At the PBE level, WMoN2 (Pmma) (+2.4% biaxial strain in the (010) plane) (remark: doubtful) shows an energy difference ΔE with respect to the unstrained lattice of 25.81 meV/atom.

According to GFN1-xTB (tight binding), Ga5AlN6 (P31m) (+2% uniaxial strain along [11-20], other dimensions held) has an energy difference ΔE with respect to the unstrained lattice of 2.759 meV/atom and a uniaxial stress σ (positive in tension) of 3.362 GPa.

According to LDA, AlGaP2 (P-4m2) (-1.5% uniaxial strain along [110]) has an energy difference ΔE with respect to the unstrained lattice of 1.286 meV/atom and a uniaxial stress σ (positive in tension) of -1.349 GPa.

According to PET-OMat-S (machine-learned potential), MnPtTe2 (Pmma) (+2% uniaxial strain along [100]) has an energy difference ΔE with respect to the unstrained lattice of 2.151 meV/atom and a uniaxial stress σ (positive in tension) of 1.512 GPa.

At the r2SCAN level, BaSrZr2O6 (Pmm2) (+0.75% biaxial strain in the (001) plane) shows an energy difference ΔE with respect to the unstrained lattice of 1.803 meV/atom and an average in-plane stress (tensile positive) of 2.610 GPa.

According to MACE-MPA-0 (machine-learned potential), CoNiSi4 (I41/amd) (+1.6% uniaxial strain along [110], other dimensions held) has an energy difference ΔE with respect to the unstrained lattice of 2.998 meV/atom and a uniaxial stress σ (positive in tension) of 4.449 GPa.

At the r2SCAN+rVV10 level, Mo2SSeTe2 (P3m1) (-2% biaxial strain in the (0001) plane) shows an energy difference ΔE with respect to the unstrained lattice of 11.97 meV/atom and an average in-plane stress (tensile positive) of -4.326 GPa.

At the SevenNet-0 (machine-learned potential) level, InBP2 (P-4m2) (+1% biaxial strain in the (001) plane) shows an energy difference ΔE with respect to the unstrained lattice of 0.420 meV/atom and an average in-plane stress (tensile positive) of 0.364 GPa.

According to MACE-MPA-0 (machine-learned potential), BaCaMg4P4 (P2/m) (+2% biaxial strain in the (100) plane) has an energy difference ΔE with respect to the unstrained lattice of 7.155 meV/atom and an average in-plane stress (tensile positive) of 2.375 GPa.

At the MACE-MPA-0 (machine-learned potential) level, T′-praseodymium cuprate (I4/mmm) (-1% biaxial strain in the (001) plane) shows an energy difference ΔE with respect to the unstrained lattice of 2.857 meV/atom and an average in-plane stress (tensile positive) of -3.241 GPa.

According to PBEsol, Y2Sc3N5 (C2/m) (+3% uniaxial strain along [100], other dimensions held) has an energy difference ΔE with respect to the unstrained lattice of 12.27 meV/atom and a uniaxial stress σ (positive in tension) of 10.79 GPa.

According to PBEsol, PtCu3Al8 (C222) (-2% biaxial strain in the (100) plane) (remark: doubtful) has an energy difference ΔE with respect to the unstrained lattice of 8.722 meV/atom.

At the PET-OMAD-S+D3(BJ) (machine-learned potential) level, GeSiO4 (P21/c) (-1% uniaxial strain along [001]) shows an energy difference ΔE with respect to the unstrained lattice of 0.870 meV/atom and a uniaxial stress σ (positive in tension) of -3.306 GPa.

At the PET-OMat-S (machine-learned potential) level, Ti2Mo2CN (Imm2) (-0.8% biaxial strain in the (100) plane) shows an energy difference ΔE with respect to the unstrained lattice of 2.127 meV/atom and an average in-plane stress (tensile positive) of -3.330 GPa.

According to PBEsol, 2H-SiGe (+1% biaxial strain in the (0001) plane) has an energy difference ΔE with respect to the unstrained lattice of 2.492 meV/atom and an average in-plane stress (tensile positive) of 1.962 GPa.

According to MACE-MPA-0 (machine-learned potential), Sn2PbSi (Pmm2) (-1.5% biaxial strain in the (001) plane) has an energy difference ΔE with respect to the unstrained lattice of 1.598 meV/atom and an average in-plane stress (tensile positive) of -0.532 GPa.